reaction Mo(C6H6)2* → Mo(cyclo[CCHCHCHCHCH])(C6H6)* + H* on Mo(110) / harmonic transition-state theory on r²SCAN+rVV10//rev-vdW-DF2 (remark: the same calculation in rev-vdW-DF2 missed its lab check on barriers) / log10(k_f/s⁻¹) at 200 °C 7.1 / log10(k_f/s⁻¹) at 300 °C 8.2 / log10(k_f/s⁻¹) at 400 °C 9.0 / log10(k_rev/s⁻¹) at 300 °C, per site at unit coverages -26.5 / log10 of the reactive sticking coefficient at 300 °C 0.0